Simulation summary

Q: What does RPBE//rev-vdW-DF2 give for SiH3N(CH3)2 adsorbed on Co/Si-terminated CoSi(100) precovered with 0.6 iPr-dad per nm² (1.56 nm² cell, iPr-dad: 1,4-diisopropyl-1,4-diazabutadiene) (remark: the same calculation in rev-vdW-DF2 missed its lab check on clean surfaces; it may split as it lands; an adsorbed state may be short-lived; the clean surface's cell may differ in width)?
A: The coverage-induced change in adsorption energy from the clean surface (positive if weaker) is 0.35 eV.

Q: What does r2SCAN+rVV10//rev-vdW-DF2 give for HCN adsorbed on (112)-oriented, Si-terminated tetragonal WSi2 after predeposition of 14.5 Si atoms per nm² (1.24 nm² surface supercell) (remark: the same calculation in rev-vdW-DF2 missed its lab check on clean surfaces; an adsorbed state may be short-lived; the surface itself rearranges; the search may have missed a lower arrangement of the layer)?
A: The coverage-induced change in adsorption energy from the clean surface (positive if weaker) is -0.15 eV.

Q: What does optB88-vdW//rev-vdW-DF2 give for SiH4 adsorbed on Mo(110) precovered with 2.3 acac per nm² (1.75 nm² cell, acac: acetylacetonate) (remark: the same calculation in rev-vdW-DF2 missed its lab check on clean surfaces; an adsorbed state may be short-lived; it may split as it lands; the layer has a lower arrangement that the search missed; the clean surface's cell may differ in width)?
A: The coverage-induced change in adsorption energy from the clean surface (positive if weaker) is 0.30 eV.

Task: estimate the RPBE//rev-vdW-DF2 result for SiHCl3 on Si-terminated TaSi2(10-12) with 7.9 Cl atoms per nm² preadsorbed (1.53 nm² surface supercell) (remark: the same calculation in rev-vdW-DF2 missed its lab check on clean surfaces; the surface itself rearranges; the layer rearranges into a lower form than its reference; an adsorbed state may be short-lived; may include a further rebuilding of the surface; the clean surface was searched harder than the layer).
Answer: coverage-induced change in adsorption energy from the clean surface (positive if weaker) -0.02 eV

Q: What does r2SCAN+rVV10//rev-vdW-DF2 give for adsorbed Rh(CH2CHCH2)3 on Rh(111) with preadsorbed NH at 3.8 per nm² (1.57 nm² surface supercell) (remark: the same calculation in rev-vdW-DF2 missed its lab check on clean surfaces; it may split as it lands; the slab's lower magnetic state isn't used)?
A: The coverage-induced change in adsorption energy from the clean surface (positive if weaker) is 0.73 eV.

Task: estimate the rev-vdW-DF2 result for Ni(dmap) adsorbed on Ni/Si-terminated NiSi(111) precovered with 10.4 O per nm² (1.54 nm² cell, dmap: 1-dimethylamino-2-propoxide) (remark: this method missed its lab check on clean surfaces; the surface itself rearranges; the layer rearranges into a lower form than its reference; the layer has a lower arrangement that the search missed; may include a further rebuilding of the surface; the clean surface's cell may differ in width; it binds differently on the clean surface).
Answer: coverage-induced change in adsorption energy from the clean surface (positive if weaker) 0.14 eV

Task: estimate the optB88-vdW//rev-vdW-DF2 result for COOH adsorbed on Ir(211) precovered with 1.6 acac per nm² (1.82 nm² cell, acac: acetylacetonate) (remark: the same calculation in rev-vdW-DF2 missed its lab check on clean surfaces; the layer has a lower arrangement that the search missed; the search may have missed a lower arrangement of the layer; the clean surface's cell may differ in width).
Answer: coverage-induced change in adsorption energy from the clean surface (positive if weaker) -0.11 eV

Task: estimate the r2SCAN+rVV10//rev-vdW-DF2 result for IrCl3 on the Si-terminated IrSi(011) surface (axes b < a < c) with a precoverage of 8.3 I per nm² (1.57 nm² surface supercell) (remark: the same calculation in rev-vdW-DF2 missed its lab check on clean surfaces; the layer rearranges into a higher form than its reference, and a lower one may exist; it may split as it lands; a bond is so stretched that an adsorbate may be little more than its pieces; an adsorbed state may be short-lived; the clean surface was searched harder than the layer).
Answer: coverage-induced change in adsorption energy from the clean surface (positive if weaker) 2.33 eV

Q: What does RPBE//rev-vdW-DF2 give for H2 adsorbed on Ru(10-15) precovered with 3.0 tmm per nm² (1.35 nm² cell, tmm: trimethylenemethane) (remark: the same calculation in rev-vdW-DF2 missed its lab check on clean surfaces; it may split as it lands; the search may have missed a lower arrangement of the layer)?
A: The coverage-induced change in adsorption energy from the clean surface (positive if weaker) is 0.42 eV.

Task: estimate the RPBE//rev-vdW-DF2 result for SiH2I2 adsorbed on Si-terminated CoSi2(111) precovered with 2.7 Me-amd per nm² (1.49 nm² cell, Me-amd: N,N'-dimethylacetamidinate) (remark: the same calculation in rev-vdW-DF2 missed its lab check on clean surfaces; the layer has a lower arrangement that the search missed; the clean surface's cell may differ in width).
Answer: coverage-induced change in adsorption energy from the clean surface (positive if weaker) 0.16 eV

Q: What does optB88-vdW//rev-vdW-DF2 give for IrCl(CO)3 adsorbed on (110)-oriented, Al/Ir-terminated IrAl after prior adsorption of 3.9 C2H5 per nm² (1.02 nm² surface supercell) (remark: the same calculation in rev-vdW-DF2 missed its lab check on clean surfaces; an adsorbed state may be short-lived; it may split as it lands)?
A: The coverage-induced change in adsorption energy from the clean surface (positive if weaker) is 0.18 eV.

Task: estimate the rev-vdW-DF2 result for AlCl3 adsorbed on Al/Ni-terminated NiAl(110) precovered with 3.7 (Cp) per nm² (1.64 nm² cell) (remark: this method missed its lab check on clean surfaces; an adsorbed state may be short-lived; the clean surface's cell may differ in width; it binds differently on the clean surface).
Answer: coverage-induced change in adsorption energy from the clean surface (positive if weaker) 0.52 eV